According to PBEsol+U, a neutral P vacancy in CrPO5 [Cc] (28-atom cell) has a total magnetization of the cell of 0.999 Bohr magnetons and a largest local spin magnetic moment μ_spin of 0.320 Bohr magnetons.
At the r2SCAN meta-GGA level, a neutral Al vacancy in AlGaS3 [Pnma] (40-atom cell) (remark: doubtful: the cell, or its vacuum, may be too small for this result) shows a total magnetization of the cell of 1 Bohr magnetons and a largest local spin magnetic moment μ_spin of 0.166 Bohr magnetons.
According to HSE06 hybrid DFT, In incorporated on the Mn sublattice in MnSe [P4/nmm] (1 in 16) has a total magnetization of the cell of 5.5 Bohr magnetons and a largest local spin magnetic moment μ_spin of 4.321 Bohr magnetons.
At the AM05 level, Bi incorporated on the Ti sublattice (5-fold site) in Ti2HfGeO8 [Cm] (1 in 6) shows a total magnetization of the cell of 1 Bohr magnetons and a largest local spin magnetic moment μ_spin of 0.178 Bohr magnetons.
At the HSEsol level, a neutral Sr vacancy (site 2 of 2) in Sr3TiFe2O9 [P-3m1] (45-atom cell) shows a total magnetization of the cell of 22 Bohr magnetons and a largest local spin magnetic moment μ_spin of 3.964 Bohr magnetons.
At the r2SCAN meta-GGA level, Fe incorporated on the Ni sublattice in NiNa2KO2 [I4/mmm] (1 in 5) shows a total magnetization of the cell of 7 Bohr magnetons.
At the WC level, Pb incorporated on the vanadium sublattice in VCa3N3 [Cmcm] (1 in 4) shows a total magnetization of the cell of 0.989 Bohr magnetons and a largest local spin magnetic moment μ_spin of 0.405 Bohr magnetons.
At the r2SCAN meta-GGA level, Ti substituting for Cu in chalcopyrite CuBSe2 [I-42d] (1 in 8) shows a total magnetization of the cell of 2.925 Bohr magnetons and a largest local spin magnetic moment μ_spin of 1.664 Bohr magnetons.
According to rev-vdW-DF2, Cd substituting for Li in Li2H6PtO6 [P-3] (1 in 6) (remark: doubtful) has a total magnetization of the cell of 0.490 Bohr magnetons and a largest local spin magnetic moment μ_spin of 0.089 Bohr magnetons.
According to DFT (PBEsol), Rh incorporated on the Si sublattice in SrSiO3 [Pm-3m] (1 in 8) has a total magnetization of the cell of 1 Bohr magnetons and a largest local spin magnetic moment μ_spin of 0.414 Bohr magnetons.
According to r2SCAN meta-GGA, Zn incorporated on the Cu sublattice in stannite-type SnCoCu2Se4 (1 in 8) (remark: doubtful) has a total magnetization of the cell of 0.000 Bohr magnetons and a largest local spin magnetic moment μ_spin of 2.279 Bohr magnetons.
At the r2SCAN+D4 level, Bi incorporated on the Ca sublattice in fluorite CaF2 (1 in 16) shows a total magnetization of the cell of 1 Bohr magnetons and a largest local spin magnetic moment μ_spin of 0.323 Bohr magnetons.